{"compound": "interstitial H near the interface of SiO2 with the polar 4H-SiC faces, (0001) and (000-1)", "system": "1.5 Å into the amorphous SiO2 from interface 2, the C face, (000-1), of 4H-SiC against SiO2, bonded to 2 O at charge +1, bonded to 1 O at charge -1", "method": "HSE", "remark": "one site in one model; a metastable level; the H stays a proton, with its electrons on the stack's own atoms; this method missed its lab check", "defect level (+1/0) above E_V of 4H-SiC [eV]": 2.17, "depth of the +1/0 charge transition level below the conduction band edge of 4H-SiC [eV]": 0.96, "defect level (+1/0) above E_V of a-SiO2 [eV]": 4.46, "E_C − E_t (+1/0, a-SiO2) [eV]": 3.01}